MgBeSe2 (P-4m2, no. 115)
functional: DFT (r2SCAN)
volume: 21 Å3/atom

BaLa2Pt (R3m)
functional: MACE-MPA-0 (machine-learned potential)
elastic stiffness coefficient c44: 7.55 GPa
ν_VRH: 0.304
longitudinal sound velocity vl (polycrystalline): 2.271 km/s
S-wave velocity of the polycrystalline material: 1.204 km/s
Debye temperature (elastic): 115.9 K

WFe2Ni (P4/mmm, no. 123)
functional: DFT (r2SCAN)
remark: without LO-TO splitting
highest Γ-point phonon frequency: 278 cm⁻¹

CuInW2O8 (C2/c, no. 15)
functional: DFT-LDA
remark: doubtful: it includes the strain energy of another functional's geometry
formation energy from the elements: -2.1 eV per atom